Simulation summary

PBEsol+DMFT gives a thin film exposing the (110) face of Co2AlSi (roughly 8 angstroms thick, using the ordered phase's crystallographic axes) a largest screened d-shell local moment in the paramagnetic phase of 0.316 μ_B, a max. d-shell μ_inst of 1.376 μ_B and a quasiparticle mass renormalization of 1.536.

PBEsol+DMFT gives a (110)-oriented MgTaNi2 surface (P4/mmm, tetragonal) (film thickness 4.3 Å) a largest screened d-shell local moment in the paramagnetic phase of 0.037 μ_B, a max. d-shell μ_inst of 1.007 μ_B and a quasiparticle mass renormalization of 1.102.